First-principles data

Compound	System	Functional	Total magnetic moment per atom [μB per atom]
MnCo2Al	(110) film, thickness ≈ 10 Å, Sn substituted for the outermost Al	DFT (r2SCAN)	1.23